An isolated sheet of Sb₂Se₂Te (+1.5% in-plane uniaxial strain perpendicular to the shortest lattice vector) was studied in DFT (PBE), where its EA equals 4.86 eV.

tetragonal GeSc₂Te₄ in I-4m2, no. 119 (ε_biax = +0.8% in the (001) plane) was studied in DFT (PBEsol), where its atomic volume equals 28.4 Å³/atom.